DFT results

[MACE-MPA-0 (machine-learned potential)] Ga2GdIr2 (I4/mmm, no. 139): ΔH_f = -0.71 eV/atom
[r²SCAN] chalcopyrite cadmium silicon phosphide, under an applied pressure of 0.5 GPa: volume = 21.1 A^3/atom